First-principles data

When Ag2Zn2GeSiTe6 (space group P21) is calculated with r2SCAN meta-GGA, the E_form is -0.22 eV/atom.
We ran GGA-PBEsol on the V3B8(11-3) surface (space group C2/m) and found that its surface energy is 2.80 J/m^2.
We ran r2SCAN meta-GGA on LiSrCu2Sb2 (space group P-3m1) and found that its intrinsic resistivity at 300 K is 26.6 micro-ohm cm.
When Hf4NiSi (space group P4/mcc) is calculated with r2SCAN meta-GGA (remark: the magnetic order is undecided), the net magnetization is 0.07 μB/atom.
When the (110) surface of NaLiCa4Sb2O2 (space group I4/mmm) is calculated with r2SCAN+rVV10 (remark: may be polar), the surface energy is 1.09 J/m^2.
We ran r2SCAN meta-GGA on Mg2TiGeO6 (space group R3) and found that its elastic shear modulus is 97 GPa and its E is 247 GPa.
We ran the bands' velocities (r2SCAN, with PBEsol's spin-orbit correction) on potarite (PdHg) (space group P4/mmm) (spin-orbit: if heavy) and found that its plasma frequency ωp (r²SCAN, with any spin-orbit correction) is 6.55 eV.
We ran r2SCAN+U on CuPtO2 (space group Pmmm) and found that its mass density is 10.10 g/cc, its decomposition energy ΔEd (compound minus competing phases) is 75 meV/atom and its density of states at the Fermi level is 0.31 per eV per atom.
When the (10-11) surface of MgTaN2 (space group P63/mmc) is calculated with r2SCAN meta-GGA, the surface energy is 2.09 J/m^2.
When the ZnSb2(210) surface (space group P21/c) is calculated with r2SCAN+rVV10, the surface energy is 0.51 J/m^2.
We ran r2SCAN meta-GGA on BeGeO3 (space group Aem2) and found that its net magnetization is 0.00 μB/atom.
We ran a model fitted to full electron-phonon transport (PBEsol, on bands fitted to HSE06's) on body-centered tetragonal boron nitride (carriers: holes) and found that its highest direction-averaged hole power factor (PF), modeled by a fit to full matrix elements is 110 μW/(cm K²).
When LiCuO2 (space group Fd-3m) is calculated with r2SCAN+U+rVV10, the incompressibility is 143 GPa.
When LiMg4Au3Al4O12 (space group C2/m) is calculated with HSE06 hybrid DFT, the calculated smallest direct gap is 2.65 eV and the calculated SOC-corrected band gap is 2.16 eV.
When the Ac3C4(021) surface (space group Cmmm) is calculated with r2SCAN meta-GGA, the work function Φ is 2.35 eV.
We ran r2SCAN meta-GGA on the Li2Ba2(SO4)3(100) surface (space group P213) and found that its surface energy is 0.38 J/m^2.
When ScZn3 (space group Pm-3m) is calculated with r2SCAN, from the Fermi surface, the average Drude plasma frequency is 6.73 eV.
We ran GGA-PBEsol on the Ca2Cu3Zn8Al6(11-20) surface (space group R-3m) and found that its surface energy is 1.15 J/m^2.
We ran r2SCAN meta-GGA on a (21-31) slab of PbO (lead(II) oxide) (space group R3) and found that its surface energy is 0.45 J/m^2.
We ran r2SCAN+rVV10 on the Ba16CuZn3Ga4N16(1-42) surface (space group P-1) and found that its surface energy is 0.56 J/m^2.
When Ra2FeWO6 (space group I4/mmm) (temperature: 300) is calculated with Boltzmann equation in r2SCAN+U (remark: without scattering by spins), the r2SCAN+U direction-averaged lattice thermal conductivity κL at 300 K is 5.10 W m⁻¹ K⁻¹, the lattice thermal conductivity along the least conductive direction at 300 K (BTE, r2SCAN+U) is 4.62 W m⁻¹ K⁻¹ and the κ_lat anisotropy ratio (max/min) at 300 K from BTE calculations using r2SCAN with a Hubbard U correction is 1.29.
When ZnGa3 (space group Pm-3m) is calculated with GGA-PBEsol, the mass density is 6.79 g/cc, the decomposition energy ΔEd (compound minus competing phases) is 43 meV/atom and the density of states at the Fermi level is 0.32 per eV per atom.
When the KGaAl2SnP4(11-23) surface (space group R3m) is calculated with r2SCAN+rVV10 (remark: may be polar), the surface energy is 1.04 J/m^2.
We ran HSE06 hybrid DFT on MgZn2N2 (space group Pmma) and found that its calculated VBM–CBM gap is 0.91 eV.